DFT results

crystal	space group	case	functional	computed smallest direct gap [eV]	measured
monoclinic Ca2Hf3O8	C2/m, No. 12	+2.25% shear strain between [100] and [010]	TPSSh	5.409	-
trigonal BaZnO2	P3_121, No. 152	-3% uniaxial strain along [1-100]	DFT-PBEsol	2.374	-
tetragonal Be2SSe	I-42d, No. 122	-	DFT-HSE06	3.717	-
monoclinic SiBr2Cl	C2/m, No. 12	at 0.5 GPa	rVV10	3.922	-
tetragonal RbAgZnO2	I4mm, No. 107	on the lattice of RbKZnO2	N12	0.357	-
monoclinic CuCdAlTe3	Cm, No. 8	-	GAM	0.358	-
Pb6MgSe7	I4/mmm	on the lattice of Pb6CdSe7	DFT-HSE06	1.085	-
rhombohedral KAgF6	R-3m, No. 166	at 3 GPa	DD-RSH-CAM	6.042	-
monoclinic Rb2KTlI4	P2/m, No. 10	+2.4% uniaxial strain along [100]	DFT-HSE06	4.308	-
MgCuTeF	P4/nmm	-	HISS+SOC	1.452	-
monoclinic LaBiO2Se	P2_1/m, No. 11	-3% uniaxial strain along [001]	r²SCAN+D3(BJ)	2.900	-
Al2Te3	Cc	at 1.5 GPa	DFT-r2SCAN	1.847	Al2Te3 (wurtzite, P63mc) at ambient pressure: optical gap 2.2 eV (300 K)